Calculated properties

DFT-PBEsol run on niobium tungsten sulfide (NbW3S8) [Imm2] (remark: doubtful: it includes the strain energy of another functional's geometry) finished: enthalpy of formation = -0.96 eV atom⁻¹